- otherwise adsorbate-free β2(2×4) GaAs(001), reaction AsHC(CH3)3* → AsH* + H* + CH2C(CH3)2(g) (β-hydride elimination; the group's β H atom goes to a surface Ga atom that is two bonds from its site) at a threefold atom at the trench's edge and the dimer atom that it bears (Ga-AsHC(CH3)3 and As-H), 2.55 nm² surface cell: r2SCAN+rVV10 (remark: the reference surface relaxed to a lower form) H-Ga bond length of the newly formed bond in the product 1.56 angstrom